Simulation summary

1. amorphous Ta2O5 with 4.7 OH per nm², reaction AcOH* → AcOH at a full inhibitor layer of acetic acid (bound by AcOH + OH* → C2H3O2* + H2O; 3.9 per nm²), 1.27 nm² cell: r²SCAN+rVV10 (remark: an unconfirmed saddle; one patch of a glass that a learned potential made; the saddle may be that of another motion; the slab has a lower form) dTS(O–Ta) of the bond cleaved in the reaction 3.40 Å, lower bound on the imaginary frequency along the reaction coordinate at the transition state 37 cm⁻¹